First-principles data

At the r²SCAN level, a Zn atom (with a share of the trapped electrons; neighbours O at 2.02, 2.05 and 2.08 Å; nearest metal Ga at 2.50 Å; 1.48 Å from the defect) at an O vacancy (charge 0; the missing O was bonded to 1 Ga and 2 Zn; nearest metals Ga at 1.5 Å, Zn at 1.5 Å, Zn at 2.2 Å, Ga at 3.2 Å and Ga at 3.6 Å) in amorphous InGaZnO4 (remark: a learned potential made the glass) shows a number of s electrons gained within the atom's sphere on introducing the defect of 0.08.